Simulation summary

tetragonal Y$_{2}$FeIr$_{4}$P$_{3}$ (P-4m2), Ir-193 Moessbauer spectrometry by r2SCAN -> mean isomer shift δ with respect to metallic iridium 0.08 mm/s
tetragonal U$_{5}$Re$_{3}$C$_{8}$ (P4/mbm) by r2SCAN -> optical dielectric constant (real part, 633 nm) 4.4, ε″(633 nm) 19
rhombohedral Ba$_{2}$Hf$_{7}$O$_{16}$ (R-3) by HSE06 -> theoretical band gap E$_{g}$ 5.71 eV
cubic MoFeRuZn (F-43m) by r2SCAN -> rigidity modulus 61.8 GPa, tensile modulus 168 GPa, Poisson's ratio 0.36, ρ 9.69 g/cm3, incompressibility K 202 GPa, universal elastic anisotropy index 3.6
Nb2W3Mo2 (C2/m) by r2SCAN -> σ$_{abs}$/V for a small spherical nanoparticle in water at λ = 400–700 nm 11 μm²/μm³, σ$_{abs}$/V for a small spherical nanoparticle in water at λ = 700–1350 nm 4.1 μm²/μm³
colemanite (CaB$_{3}$O$_{4}$(OH)$_{3}$·H$_{2}$O) by r2SCAN -> average electron effective mass 0.57 m₀
tetragonal La$_{4}$Sn$_{2}$Bi (I-42d) by r2SCAN -> N(E$_{F}$) including spin-orbit coupling 0.78 per eV per atom
HgCd2Se3 (Cc) by r2SCAN+rVV10 shifted to the HSE06 gap -> theoretical optical absorption onset relative to E$_{g}$ 0.02 eV, photon energy at which the direct absorption coefficient reaches 10 μm⁻¹ 2.31 eV, α$_{direct}$ at λ = 589 nm 8.6 per μm, maximum theoretical PV efficiency for a 0.5-micrometer-thick absorber (direct absorption only) 29.6 %